Computed values

Nb₃In (P4/mmm) | DFT (r2SCAN) | bulk elastic modulus: 150 GPa
Sc₂AuTl (P4/mmm) | PET-MAD-S 1.6 (machine-learned potential) | bulk elastic modulus: 83 GPa
Cd₆HgS₇ (R3m) | PET-OMAD-S+D3(BJ) (machine-learned potential) | bulk elastic modulus: 65 GPa
Rb2SeCl6 (Fm-3m) | vdW-DF-C09 | bulk elastic modulus: 21 GPa
MoNi3 (R-3m) | DFT (r2SCAN) | bulk elastic modulus: 214 GPa
ZrTiPd₂Si₂ (P-4m2) | SevenNet-l3i5 (machine-learned potential) | bulk elastic modulus: 137 GPa
Zr₂IrCo (R-3m) | PET-OMat-S (machine-learned potential) | bulk elastic modulus: 166 GPa
ScPtCuSn (F-43m) | DFT-PBEsol | bulk elastic modulus: 139 GPa
Mg₂CdS₂Te (P3m1) | SevenNet-0 (machine-learned potential) | bulk elastic modulus: 59 GPa
BaNiGe₂ (Cmcm) | DFT (r2SCAN) | bulk elastic modulus: 69 GPa
RhNi2Sn (P4/mmm) | PET-OMat-S (machine-learned potential) | bulk elastic modulus: 173 GPa
Zr₂InTe₄ (P2/m) | MACE-MPA-0 (machine-learned potential) | bulk elastic modulus: 22 GPa
Sr₂AuCuP₂ (P-6m2) | hybrid DFT (HSE06) | bulk elastic modulus: 68 GPa
2H-niobium(IV) sulfide (P6₃/mmc) | rVV10 | bulk elastic modulus: 52 GPa; vs measured: NbS2 (phase not stated): bulk modulus = 57 GPa
Hf₃Sn (Pm-3m) | DFT (LDA) | bulk elastic modulus: 128 GPa
ZrRhPdCu (Pmmm) | DFT (r2SCAN) | bulk elastic modulus: 186 GPa